Simulation summary

With HSE06 on r²SCAN+rVV10 geometries, we obtain for 6.25 cat% Al-doped t-ZrO2 (P42/nmc) with charge-compensating vacancies on 1.56% of the oxygen sites and dopants filling, one after another, neighboring cation layers normal to the polar-phase b axis (Zr30Al2O63 periodic cell, no epitaxial constraint, relaxed lattice) (remark: not checked against measurements) a highest occupied energy level vs. that of the polar Pca2_1 polymorph, aligned on the anions of -0.06 eV and a ΔE_CBM vs polar Pca21 phase (anion alignment) of 0.29 eV.